First-principles data

abstraction reaction CrO2Cl2 + H → CrO2Cl + HCl in the gas phase; ωB97X-D3(BJ); Hirshfeld charge of Cr in the first product: 0.77 e; H-Cl distance (new bond, second product): 1.28 Å; Mayer's bond order for the new hydrogen-chlorine bond in the second-listed product: 0.99